Simulation summary

We ran rVV10 on C₂N₂Se₄ (No. 14) and found that its mean distance from the Se site to its first shell of neighbours is 2.212 Å.